First-principles data

compound, system, method, remark, result
pristine α-Al2O3(0001), "ordered monolayer of the phosphonic acid C12H11O3P (R-PO(OH)2 → RPO3H* + H*, R = biphenyl-4-yl, H* on a surface anion), molecular coverage 3.41 nm⁻², 2 per periodic cell", r2SCAN+rVV10 on rev-vdW-DF2 geometries, "not checked against measurements; protons moved, so the layer isn't quite the equation's product; includes a rearrangement of the surface", grafting energy per molecule from the vapour onto the ungrafted surface (favourable when negative) -4.31 eV
clean (100) facet of TiN, "ordered monolayer of the phosphonic acid C6H7O3P (R-PO(OH)2 → RPO3H* + ½ H2, R = phenyl), molecular coverage 4.48 nm⁻², 2 per periodic cell", optB88-vdW on rev-vdW-DF2 geometries, not checked against measurements, grafting energy per molecule from the vapour onto the ungrafted surface (favourable when negative) -3.60 eV
bare W(110), "ordered monolayer of the carboxylic acid C3H6O2 (R-COOH → RCOO* + ½ H2, R = ethyl), 4.04 molecules per nm², 2 per cell", BEEF-vdW on rev-vdW-DF2 geometries, not checked against measurements, grafting energy per molecule from the vapour onto the ungrafted surface (favourable when negative) -1.90 eV; work function of the surface without the monolayer 5.07 eV
(111) face of bare copper, "ordered monolayer of the phosphonic acid C2H7O3P (R-PO(OH)2 → RPO3H* + ½ H2, R = ethyl), molecular coverage 5.21 nm⁻², 2 per periodic cell", rev-vdW-DF2, not checked against measurements, grafting energy per molecule from the vapour onto the ungrafted surface (favourable when negative) -1.35 eV; reaction energy per unit area relative to the uncoated surface and gas-phase molecules (negative = favorable) -7.0 eV/nm²; work function of the surface without the monolayer 5.07 eV
"OH/NH-terminated β-Si3N4(0001) (6.0 and 6.0 nm⁻², respectively)", "ordered monolayer of the silanetriol C11H26O3Si (O-H* + R-Si(OH)3 → O-Si(OH)2R* + H2O, R = undecyl), molecular coverage 4 nm⁻², 2 per periodic cell", optB88-vdW on rev-vdW-DF2 geometries, not checked against measurements; the silanes aren't cross-linked, grafting energy per molecule from the vapour onto the ungrafted surface (favourable when negative) -1.49 eV
(0001) face of bare cobalt, "ordered monolayer of the alcohol C4H10O (R-OH → RO* + ½ H2, R = butyl), molecular coverage 4.76 nm⁻², 1 per periodic cell", BEEF-vdW on rev-vdW-DF2 geometries, not checked against measurements, grafting energy per molecule from the vapour onto the ungrafted surface (favourable when negative) -0.57 eV; work function of the surface without the monolayer 5.14 eV
bare anatase TiO2(101), "ordered monolayer of the thiol C18H38S (R-SH → RS* + H*, R = octadecyl, H* on a surface anion), 5.17 molecules per nm², 2 per cell", BEEF-vdW on rev-vdW-DF2 geometries, "not checked against measurements; not every molecule is bonded to the surface; protons moved, so the layer isn't quite the equation's product", grafting energy per molecule from the vapour onto the ungrafted surface (favourable when negative) -1.60 eV
bare (001)-oriented monoclinic HfO2 surface, "ordered monolayer of the carboxylic acid C19H38O2 (R-COOH → RCOO* + H*, R = octadecyl, H* on a surface anion), molecular coverage 2.53 nm⁻², 2 per periodic cell", r2SCAN+rVV10 on rev-vdW-DF2 geometries, not checked against measurements; includes a rearrangement of the surface, grafting energy per molecule from the vapour onto the ungrafted surface (favourable when negative) -4.22 eV